Calculated properties

compound  space group  method  WF [eV]
ZrSiS(001) slab  P4/nmm, tetragonal  r²SCAN  4.8
Ba3Ag4Sn4(121) slab  Immm, orthorhombic  r²SCAN  3.3